WC run on NbRh (Pmma), substitutional In impurity at the Rh site (InRh) (site 1 of 2), substituted fraction x = 1/12 finished: DOS within ~0.4 eV of EF = 0.861 states/eV per atom
r2SCAN+SOC run on TaPt5 (Cmmm), (010)-oriented surface, 17.7-Å-thick slab (remark: doubtful: it includes the strain energy of another functional's geometry) finished: γ_surf = 1.72 J/m²
DFT-LDA run on URuSi (Pnma), substitutional Lu impurity at the U site (LuU), substituted fraction x = 1/8 finished: spin polarisation near the Fermi level = 15.53 %, net spin magnetisation per cell = 5.442 Bohr magnetons, maximum spin magnetic moment on a single atom = 1.054 Bohr magnetons
MACE-MPA-0 (machine-learned potential) run on ordered Hf0.25Ti0.75Au (Fmm2) finished: transverse wave speed cT in a polycrystalline solid = 1.600 km s⁻¹, Debye temperature (elastic) = 206.3 K
PBE0 run on SrRhO6At (P312), neutral H at an interstitial site (H_i), 27-atom supercell (remark: doubtful) finished: computed largest spacing between adjacent energy levels near the Fermi level = 1.962 eV
r2SCAN+rVV10 run on Sr3Ca4 (I4/mmm) finished: computed VBM–CBM gap = 0.00 eV
HSE12 run on ordered Sn0.5Ge0.5Se2 (C2/c), two-dimensional crystal, 1L nanosheet finished: computed min. direct gap = 1.415 eV
GGA-PBEsol run on Zr3TaSe8, neutral Zr vacancy (VZr) (site 2 of 2) in a sheet, 36-atom supercell finished: DOS within ~0.4 eV of EF = 0.314 states/eV per atom
GGA-PBEsol run on DyNi2Ge2 (I4/mmm) finished: volume = 15.7 Å3/atom
r2SCAN+rVV10 run on FeCo5Ni2 (I4/mmm), (100) surface, 3.5 Å film (remark: doubtful) finished: spin polarisation near the Fermi level = -56.28 %
PBEsol+SOC run on CrRh3 (Pm-3m), (111) surface, 4.3 Å film finished: computed VBM–CBM gap = 0.00 eV
r²SCAN run on Fe3PtNi4 (I4/mmm), neutral Ni vacancy (VNi), 32-atom supercell finished: average outward relaxation of the first-neighbor shell around the defect = -0.020 Å, largest atomic shift in the host crystal = 0.068 Å